Calculated properties

According to rev-vdW-DF2, RuF2(ads) → RuF(ads) + F(ads) on RuAl(110) with mixed Al/Ru termination (remark: this method missed its lab check) has an activation energy from the adsorbed reactant of 0.64 eV.
At the LAK with a full core hole on r²SCAN geometries level, an O atom (of a hydroxyl; neighbours Ga at 1.87 Å (which has 4 O), Ga at 2.06 Å (5 O); H at 0.972 Å; 0.97 Å from the defect) at interstitial H (charge +1; as a hydroxyl; nearest metals Ga at 2.4 Å, Ga at 2.5 Å, Ga at 2.6 Å, Ga at 2.8 Å and Ga at 3.1 Å) in In-Ga-O in the amorphous phase (In:Ga at. ratio 1:5) (remark: such values missed their lab check; a learned potential made the glass; includes a lasting rearrangement of the glass) shows a change in oxygen K-edge X-ray absorption onset energy from that of the same atom without the defect of 1.88 eV and a ΔE_centroid (O K-edge XAS, relative to the same atom without the defect) of 0.89 eV.
At the transition-state theory with Eckart tunneling on r²SCAN-D4//ωB97X-D3(BJ) (ωB97X-V for some structures) level, the gas-phase reaction Ru(cymene) + C6H5OH → RuH(OC6H5)(cymene) (second reactant: a molecular model of a phenolic hydroxyl; surface modeled: an oxidised carbon mask, or a resist; cymene: p-cymene) (remark: not checked against measurements; another of the model's groups binds in the highest saddle, which may lie too low; needs a change of spin, so may be far slower; another path, which needs no crossing of spins, may set the rate; overstated, as the saddle lies below the reactants) shows a log10 of the high-pressure-limit rate constant (cm³ molecule⁻¹ s⁻¹) for the singlet pathway at 100 °C of -9.6, a log10 of the high-pressure-limit rate constant (cm³ molecule⁻¹ s⁻¹) for the singlet pathway at 200 °C of -9.5, a log10 of the high-pressure-limit rate constant (cm³ molecule⁻¹ s⁻¹) for the singlet pathway at 300 °C of -9.5 and a log10 of the high-pressure-limit rate constant (cm³ molecule⁻¹ s⁻¹) for the singlet pathway at 400 °C of -9.9.
At the r²SCAN+rVV10 level, a 6-layer stack of WSe2 in AbA BcB AbA CaC BcB CaC stacking (sites lettered from the bottom, anions in capitals) (remark: not checked against measurements) shows a change in average atomic-site electrostatic potential from layer 4 to layer 5 (numbered from the bottom up) of 48.1 mV, an upward e⁻ transfer (layer 4 → layer 5) of -1.49 ×10¹² cm⁻², a change in average atomic-site electrostatic potential from layer 5 to layer 6 (numbered from the bottom up) of -54.2 mV and an upward e⁻ transfer (layer 5 → layer 6) of 1.53 ×10¹² cm⁻².
According to r²SCAN ΔSCF on r²SCAN+rVV10 geometries, a surface O atom (bonded to 5 Mg, and to Si of the adsorbate; 0.2 Å above the adsorbate-free surface's top heavy atom) beside intact adsorbed Si(OEt)4 on clean (100)-oriented MgO surface (coverage 0.71 per nm²) (remark: its lab check passed, but had no case like this) has a BE(O 1s) relative to E_vac of the surface prior to adsorption (single-line experimental calibration) of 535.68 eV, a XPS chemical shift of O 1s from the substrate component of 1.81 eV, an initial-state O 1s chemical shift referenced to the substrate signal of 1.61 eV and a final-state component of the O 1s CLS (referenced to the substrate line) of 0.20 eV.
According to RPBE//r²SCAN+rVV10, the ligand transfer F* + HI → I* + HF, which hands I to a top Zn atom (originally bonded to 4 F and 1 O) on fluorinated wurtzite ZnO(10-10), with 11.9 F per nm² (1.34 nm² cell) (remark: not checked against measurements; the surface is metastable, as it has a lower form) has a ΔE_min of the bound states found relative to the separated reactants of -0.53 eV and a reaction energy from the most stable bound state found to the separated products of -0.01 eV.
At the DFT (LDA) level, rutile TiO2 with 2 In for Ti and 1 O vacancy in 16 formula units (lowest arrangement found, stress-free, space group P1) (remark: not checked against measurements; the rutile cell can't hold a distortion that may lower it) shows a calculated E_gap of 2.1 eV.
According to optB86b-vdW on r²SCAN geometries, vacancy-mediated migration of Ge in NNb2 [P-31m] (on Nb's site, paired with a vacancy of Nb) (remark: not checked against measurements; activation energies built on it missed their lab check) has an E_m in the (001) plane of 3.22 eV, an upper limit on the migration energy for diffusion in all three dimensions of 3.22 eV and an energy of the highest solute–vacancy exchange transition state above the lowest-energy solute–vacancy pair of 0.76 eV.
At the binary-encounter-Bethe (BEB) theory on G0W0 levels//ωB97X-D3(BJ) level, gaseous (CF3)2CO (name: hexafluoroacetone) (remark: this method missed its lab check) shows a peak electron-impact total ionization cross section (TICS) of 12.4 Å².
According to r²SCAN ΔSCF on HSE06 geometries, an O atom (bonded to 3 Zn at 1.97 to 2.10 Å and 1 In at 2.10 Å; 2.9 Å from the defect's centre; 2.9 Å into the amorphous InGaZn4O7 from the interface) at an O vacancy with added N (charge -1; 2.1 Å into the amorphous InGaZn4O7 from the interface) in a stack of amorphous Al2O3 on amorphous InGaZn4O7 (remark: atoms' shifts narrowly missed their lab check; one small model of the interface) has an O 1s BE shift (reference: mean peak position inside the amorphous InGaZn4O7, defect absent) of -1.06 eV.
According to rev-vdW-DF2, adsorbed SiI2 on the mixed Ru/Si-terminated (110) surface of CsCl-type RuSi with a precoverage of 14.4 F atoms per nm² (0.97 nm² cell) (remark: the surface itself rearranges; the layer rearranges into a lower form than its reference; an adsorbed state may be short-lived; the layer has a lower arrangement that the search missed; the search may have missed a lower arrangement of the layer; may include a further rebuilding of the surface; the layer is metastable) has an adsorbate net charge from Bader charge analysis of 0.57 e, a work-function difference between the surface with and without the adsorbate of -0.83 eV and a highest-frequency harmonic mode of the adsorbate of 422 cm⁻¹.
At the r²SCAN on r²SCAN+rVV10 geometries level, a surface Pt atom (bonded to 9 Pt, and to O of the adsorbate; level with the adsorbate-free surface's top heavy atom; one of 2 alike) beside the adsorbed product of the step OMe* → H2C=O* + H* (earlier: OMe is adsorbed alone) on bare Pt(111) (coverage 0.94 per nm²) (remark: the program warned about the relaxation's electronic state; the product may have lower forms) shows a net Bader charge of the platinum atom in the ground state of 0.14 e and a Bader charge on Pt in the core-hole state, including the charge of the hole of 0.16 e.
According to r²SCAN+rVV10, a perovskite (BaTiO3)_8 cell with Gd occupying 2 of the Ba positions and 1 more left vacant (lowest arrangement found, stress-free, space group P4mm, pseudocubic axes a ≤ b ≤ c) (remark: not checked against measurements; functionals give different forms of the perovskite cell; includes local shifts around the defects) has a mean Ti polar displacement ⟨u_a⟩ of 0.000 Å, an average polar shift of Ti in the b direction of 0.000 Å and a mean Ti polar displacement along the c axis of 0.283 Å.
At the r²SCAN+rVV10 on r²SCAN geometries level, brittle cleavage parallel to the (111) crystallographic plane of AlSb [F-43m] (cut between atomic planes 2.67 Å apart, with Al outermost on one side and Sb on the other) (remark: not checked against measurements; the clean faces are a reconstruction, which may need heat to form; may depend on the slab's thickness) shows a Griffith work of fracture after relaxation in a 1×1 in-plane cell (both fracture surfaces together) of 2.24 J m⁻².
According to DFT-HSE06, the F-Sc pair (FO–ScHf) in monoclinic HfO2 (charge +1, spin 1/2, on the O site with 3 Hf at a mean 2.08 Å, about C1 symmetry, nucleus: F with 2 Hf at 2.15 to 2.27 Å and 1 Sc at 2.19 Å, part of the defect, 2.78 Å from the atom with the most spin) (remark: in a test radical the isotropic part was over 25% off the all-electron value) has a Fermi contact hyperfine constant for ¹⁹F of 11.7 MHz and an anisotropic hf coupling A_aniso of ¹⁹F (A∥ = A_iso + 2A_aniso) of 14.1 MHz.
According to r²SCAN+rVV10, the reaction In(CH3)2* → InCH3* + CH3(g) (desorption of a radical) at a surface As atom on AlAs (110) surface, otherwise clean (1.36 nm² cell) has a d_In-C of the breaking bond, before rupture of 2.16 Å.